Calculated properties

Calculations on Si migration via O-Si⁴⁺-O at the Si(110)/SiO₂ interface (model D, around site 29, Si-O-Si angles 158° and 144°) with r2SCAN (CP2K, on a learned potential's structure) yield a formation energy referenced to the atom in crystalline Si of 4.60 eV and a ΔE of the hop of -1.33 eV.